First-principles data

brannerite-type thorium titanate by r2SCAN+U → bulk modulus 161 GPa
CuSi31B16P16 (space group C2) by DFT-r2SCAN → crystallographic density Dx 2.73 g/cm3, energy relative to competing phases 81 meV per atom, energy of cohesion 4.88 eV atom⁻¹